CoNi3GeSi3 (Pm) by LDA (remark: doubtful: the average over energy may be far from the value at the Fermi level itself, and can even change the other way) => DOS near EF (about ±0.2 eV) 0.279 states/eV per atom